{"compound": "Zn3Sc", "space_group": "Pnma", "method": "r²SCAN", "Drude plasma frequency [eV]": 3.90, "root mean square (RMS) electron velocity on the Fermi surface [×10⁵ m/s]": 4.75, "resistivity–mean free path product (ρλ) [×10⁻¹⁶ Ω m²]": 16.4, "ħω_p,min [eV]": 3.10, "ħω_p (max) [eV]": 4.54, "electrical resistivity times electron mean free path (ρ·λ) for transport along the best axis [×10⁻¹⁶ Ω m²]": 12.3}
{"compound": "CoMg2Y2", "space_group": "C2/c", "method": "r²SCAN", "Drude plasma frequency [eV]": 2.19, "root mean square (RMS) electron velocity on the Fermi surface [×10⁵ m/s]": 2.58, "resistivity–mean free path product (ρλ) [×10⁻¹⁶ Ω m²]": 28.2, "ħω_p,min [eV]": 1.90, "ħω_p (max) [eV]": 2.48, "electrical resistivity times electron mean free path (ρ·λ) for transport along the best axis [×10⁻¹⁶ Ω m²]": 22.2}
{"compound": "CoV3Zr2", "space_group": "R-3m", "method": "r²SCAN", "Drude plasma frequency [eV]": 2.71, "root mean square (RMS) electron velocity on the Fermi surface [×10⁵ m/s]": 2.94, "resistivity–mean free path product (ρλ) [×10⁻¹⁶ Ω m²]": 20.7, "ħω_p,min [eV]": 2.58, "ħω_p (max) [eV]": 2.94, "electrical resistivity times electron mean free path (ρ·λ) for transport along the best axis [×10⁻¹⁶ Ω m²]": 16.6}
{"compound": "Ga3Fe4Ti", "space_group": "Pmmm", "method": "r²SCAN", "Drude plasma frequency [eV]": 4.23, "root mean square (RMS) electron velocity on the Fermi surface [×10⁵ m/s]": 4.46, "resistivity–mean free path product (ρλ) [×10⁻¹⁶ Ω m²]": 14.2, "ħω_p,min [eV]": 3.25, "ħω_p (max) [eV]": 5.02, "electrical resistivity times electron mean free path (ρ·λ) for transport along the best axis [×10⁻¹⁶ Ω m²]": 11.4}